DFT results

Calculations on NpMnLiO₆ [P4₂nm] with DFT-r2SCAN yield a hole effective mass in the ab plane of 3.3 m0 and an effective mass of holes in the c direction of 2.7 m0.

With r²SCAN+rVV10, we obtain for CrBa₄As₄ [P4₂/nmc] a hole effective mass in the ab plane of 2.3 m0 and an effective mass of holes in the c direction of 1.7 m0.

With r²SCAN+U, we obtain for MoO(PO4) [P-1] a hole mass along an axis tilted 4° from [10−1] of 2.5 m0, a hole mass along an axis tilted 4° from [101] of 18 m0 and an effective mass of holes at 4° to the ac-plane normal of 47 m0.

With r²SCAN+rVV10, we obtain for K2AgNbS4 [Fddd] a m_h* (∥ a) of 0.93 m0, an effective mass of holes in the c direction of 1.1 m0 and a hole eff. mass (b direction) of 4.3 m0.